When the Ti_Pb⁰ defect (site 1 of 3) in Pb₃Hf₂TiO₉ (P3m1) (30-atom host supercell) is calculated with DFT-PBEsol, the theoretical max. energy gap near EF is 2.354 eV and the theoretical gap between the highest occupied and lowest unoccupied levels is 0.000 eV.
We ran DFT-HSE06 on the Sc₂ZnN(001) surface (Cmcm) (4.4 Å thick) and found that its theoretical VBM–CBM gap is 0.00 eV.
When LaPt₂Ni (C2/m) is calculated with DFT-PBEsol, the cell parameter a is 9.337 angstrom, the lattice parameter b is 5.392 angstrom and the unit-cell parameter c is 8.918 angstrom.
We ran r2SCAN+rVV10 on a sheet of PtSn2V2Se10 (Cm) (2 layers) (remark: not the ground state; doubtful) and found that its work function is 5.87 eV.